Simulation summary

Compound, Space group, System, Theory, Result
PbCdS2, R3m, under 4 GPa, DFT (PBE), cell volume per atom 28.0 Å³/atom
AuAg, P-6m2, -, DFT (PBE), ⟨v_F⟩ 12.38 10⁵ m/s; energy relative to the CuPt-type phase 9.03 meV/atom
TiW2VSi4, Pmm2, -, DFT (PBE), density of states within about 0.2 eV of the Fermi energy 0.558 states/eV per atom
Ba2RuNbO6, P4/mmm, -, MACE-MPA-0 (machine-learned potential), cell volume per atom 14.0 Å³/atom